First-principles data

r2SCAN run on Ce4N2Se3 (space group #15) finished: net magnetization = 0.43 μB/atom
r²SCAN+D3(BJ) run on Mg2SeI2 (space group R-3m), sheet, 1 layer finished: electron affinity = 3.22 eV